Calculated properties

* 4H-carborundum, hydrogen-germanium pair (Hᵢ–Ge_{Si}), 4H polytype, charge 0, spin 1/2, on the quasi-cubic site of Si, about Cs symmetry, nucleus: Si with 4 C at 1.88 to 1.89 Å, 3.95 Å from the atom with the most spin: PBEsol on HSE06 geometries (remark: this charge is never the stable one; the isotropic part lacks core polarization) isotropic hyperfine interaction with the ²⁹Si nucleus -25.5 MHz, axial spin-dipolar term b of the ²⁹Si A-tensor (A∥ = a_iso + 2b) -3.68 MHz
* elemental silicon (Si), hydrogen-gold pair (Hᵢ–Au_{Si}), charge -1, spin 1/2, about C1 symmetry, nucleus: Si with 3 Si at 2.32 to 2.35 Å, 1 Au at 2.45 Å and 1 H at 2.62 Å, with the most spin: r2SCAN on HSE06 geometries (remark: the isotropic part lacks core polarization) isotropic hyperfine interaction with the ²⁹Si nucleus -110 MHz, axial spin-dipolar term b of the ²⁹Si A-tensor (A∥ = a_iso + 2b) -25.7 MHz
* β-trisilicon tetranitride in P6₃/m, No. 176, vacancy-phosphorus pair (VN–PSi), charge +1, spin 1/2, on the N site with 3 Si at a mean 1.74 Å, about C1 symmetry, nucleus: Si with 4 N at 1.72 to 1.75 Å, 2.91 Å from the atom with the most spin: DD-PBE0 on HSE06 geometries (remark: this charge is never the stable one; the isotropic part lacks core polarization) isotropic hyperfine interaction with the ²⁹Si nucleus -22.3 MHz, axial spin-dipolar term b of the ²⁹Si A-tensor (A∥ = a_iso + 2b) -2.00 MHz
* alpha-quartz silicon(IV) oxide in P3₂21, No. 154, boron at an interstitial site (Bᵢ), charge +2, spin 1/2, about C1 symmetry, nucleus: Si with 4 O at 1.58 to 1.77 Å, 2.86 Å from the atom with the most spin: r2SCAN on HSE06 geometries (remark: this charge is never the stable one; the isotropic part lacks core polarization) isotropic hyperfine interaction with the ²⁹Si nucleus -48.7 MHz, axial spin-dipolar term b of the ²⁹Si A-tensor (A∥ = a_iso + 2b) -2.71 MHz